First-principles data

WSi3C4 (space group P-43m, cubic) by PET-OMat-S (machine-learned potential) → transverse speed of sound in a polycrystal 4.138 km/s, elastic Debye temperature 611.9 K
hafnium germanate (HfGeO4) (space group Cmmm, orthorhombic) by HSE06@PBE → calculated band gap 3.43 eV
(11-20) ordered Ga0.5In0.5P0.5Sb0.5 surface (space group R3m, rhombohedral), 8.5 Å slab by PBE → ionization potential 4.82 eV
ordered Ge0.5Sn0.5O2 (space group P2_1/c, monoclinic) by PBE → energy of formation -1.57 eV per atom
potassium hexafluorobismuthate(V) (KBiF6) (space group Ia-3, cubic), point defect v(Bi)⁰, 32-atom simulation cell, with respect to the elemental phases by PBE+D3(BJ) (remark: doubtful: it includes the strain energy of another functional's geometry) → defect formation energy 14.40 eV
TiAl (space group P-6m2), (11-20) surface, 10.1 Å film by PBE → mean distance to the nearest neighbour 2.751 Å, distance between the film's outermost nuclei 8.539 Å, shortest distance between two atoms 2.698 Å
(100) WTiO4 surface (space group Pmma, orthorhombic), 5.9 Å slab by PET-MAD-S 1.6 (machine-learned potential) → surface energy 1.25 J/m²
GeSi5N8 (space group Pm), Bi substituting for Si (site 2 of 5), 1 in 10 by PBEsol → lattice constant a 7.788 Å, lattice constant b 3.012 Å, mean distance from the doped site to its 4 nearest neighbours 2.119 Å, change in volume per atom 5.127 %
(11-20) R8 elemental silicon surface, 16.4 Å film with H-terminated surfaces by r²SCAN → electron affinity 4.00 eV
Ag5CuSn2 (space group P21/m) by MACE-MPA-0 (machine-learned potential) → shear modulus (Hill average) 17.37 GPa, Young's modulus (Hill average) 48.04 GPa, Poisson's ratio (Hill average) 0.383
ZrPtS2Se2 (space group Pm, monoclinic), 2D sheet, thickness of 2 layers by r2SCAN+D3(BJ) → mean electron mass 0.41 electron masses
ordered Mg0.5Zn0.5O (space group P3m1, trigonal), point defect N(O) (next to 3 Mg and 1 Zn), 1 of 18 replaced by PBE → net spin moment of the cell 1 μB, largest spin moment on one atom 0.459 μB
(001) B1 zirconium(IV) carbide surface, 7.1 Å slab by RPBE → density of states within about 0.2 eV of the Fermi level 0.181 states/eV per atom
(010) Ti5CN4 surface (space group Immm, orthorhombic), 8.5 Å slab by PBE → surface energy 1.31 J/m²
AuCu (space group Pmmn), (100) surface, 7.0 Å film by PBE → density of states within about 0.2 eV of the Fermi level 0.281 states/eV per atom
InGaAl2O6 (space group R3), neutral In vacancy, 40-atom cell, from the pure elements by PET-OMat-S (machine-learned potential) → defect formation energy 7.16 eV
ordered WSe0.5Te1.5 (space group C2/m, monoclinic) by LDA → calculated band gap 0.76 eV
(11-20) YGa2 surface (space group P6/mmm, hexagonal), 6.4 Å slab by PBEsol (remark: doubtful: it includes the strain energy of another functional's geometry) → surface energy 1.44 J/m²
ordered InAl0.5Ga0.5S3 (space group R3, rhombohedral) by PET-OMat-S+D3(BJ) (machine-learned potential) → bulk modulus 81 GPa
Sn3GeSi2N8 (space group Pm), neutral Sn-on-Si antisite (site 2 of 2), 28-atom cell by HSE06@PBE → calculated widest gap near the Fermi level 2.352 eV, calculated gap between filled and empty levels 2.352 eV
RhNiAs (space group P4/nmm), (100) surface, 3.6 Å film by PBEsol → work function 4.88 eV
BiSbS2Br2 (space group Pmn2_1, orthorhombic) by PBE+D4 (remark: doubtful: it includes the strain energy of another functional's geometry) → energy of formation -0.69 eV per atom
indium mononitride (InN) (space group F-43m, cubic) by PET-OMat-S+D3(BJ) (machine-learned potential) → shear modulus (Hill average) 54.53 GPa, Young's modulus (Hill average) 143.0 GPa, elastic constant C11 167.7 GPa, elastic constant C12 105.7 GPa, elastic constant C44 79.64 GPa, Poisson's ratio (Hill average) 0.311
In4GaP2As3 (space group Imm2) by PET-OMat-S (machine-learned potential) → shear modulus (Hill average) 30.13 GPa, Young's modulus (Hill average) 76.18 GPa, highest zone-centre vibration of the computed cell 320.3 cm⁻¹, energy of mixing from Ga5P2As3 and In5P2As3 in the Imm2 structure 6.169 meV/atom, Poisson's ratio (Hill average) 0.264, Vickers hardness (empirical estimate) 4.549 GPa
TiCoCuAl (space group P4mm, tetragonal) by PBEsol → lowest optical phonon at the zone centre (negative if imaginary) 147.8 cm⁻¹
HfWO4 (space group P4/mmm), (101) surface, 5.7 Å film by PET-OMat-S (machine-learned potential) → surface energy 1.02 J/m²
RhCo (space group R-3m, rhombohedral) by PBEsol → net moment 0.90 μB per atom
AgSnSe2 (space group R-3m), (11-20) surface, 6.1 Å film by PBE → density of states within about 0.2 eV of the Fermi level 0.249 states/eV per atom
(010) Nb2VSn surface (space group Ama2, orthorhombic), 3.7 Å slab by PBE → density of states within about 0.2 eV of the Fermi level 1.155 states/eV per atom
SnSi11 (space group P-4m2), neutral Si vacancy (site 5 of 6), 24-atom cell by HSE06 → calculated gap between filled and empty levels 0.032 eV
ordered ZrSe0.5Te1.5 (space group P3m1, trigonal), point defect Se(i)⁰, 24 atoms/cell by PBE+D3(BJ) → largest shift of a host atom 1.229 Å
Pt3In7 (space group Im-3m, cubic), point defect Pt(i)⁰, 40-atom supercell, In-rich conditions by PET-MAD-S 1.6 (machine-learned potential) → defect formation energy 2.10 eV